r²SCAN gives the (100) surface of BaCu2P2 [P4/nmm] (4.2 Å film) a work function Φ of 3.2 eV.